Computed values

MACE-MPA-0 (machine-learned potential) gives tetragonal Sr₂PdAu₅Ga₂ in P4mm (remark: doubtful: the cell and its end members may not have kept one structure) an enthalpy of mixing ΔH_mix from the P4/nmm end members SrAu₃Ga and SrPd₃Ga of -2.727 meV atom⁻¹.